Simulation summary

Task: estimate the r2SCAN result for interstitial Cr in α-quartz SiO2 (space group P3221) (remark: the guest may have taken a host atom's site).
Answer: Q_Bader(Cr), q = -2 0.83 e

Task: estimate the r2SCAN result for a Crᵢ center in C-type dysprosia (remark: this charge state isn't settled).
Answer: Q_Bader(Cr), q = 0 0.48 e